Computed values

formula & space group & system & theory & remark & E_HOMO − E_VBM(bulk), with bulk E_g = 2.0 eV [eV] & lowest unoccupied state above the bulk valence band maximum, for a bulk band gap of 2.0 eV [eV] \\
\hline
BP & F-43m & full screw dislocation, dislocation with b = 1/2⟨110⟩ lying along ⟨110⟩, lowest-lying core structure located, periodic dipole model, 16 Å between cores & dielectric-dependent r²SCAN hybrid on r²SCAN geometries & the same calculation in HSE06 missed its lab check & 0.15 & 1.78 \\